DFT results

formula	symmetry	functional	remark	undoped carriers of each sign (300 K) [per cm³]	undoped carriers of each sign (600 K) [per cm³]	undoped carriers of each sign (900 K) [per cm³]
BaSr2AsN	P4/mmm	r2SCAN+SOC	The undoped crystal's own electrons and holes change the coefficient by 10 μV/K or more up to 10¹⁹ per cm³ at 300 K, up to 10²⁰ at 600 K and up to 10²⁰ at 900 K, and the second set's often at heavier doping and lower temperature too. Those values, of which some even have their sign reversed, hang on the gap, and on giving electrons and holes the same relaxation time. r2SCAN usually makes a gap too narrow. HSE06 gives these bands a gap of 0.50 eV	1.5e+18	1.1e+19	3.2e+19